Calculations on a sheet of BiSb3Te6 (+1.5% biaxial strain in its plane) with LAK yield an E_vac − E_VBM of 5.07 eV.
Calculations on WMo3Te8 (P-6m2) (-3% uniaxial strain along [11-20]) with rVV10 yield a V/N of 26.1 Å³/atom.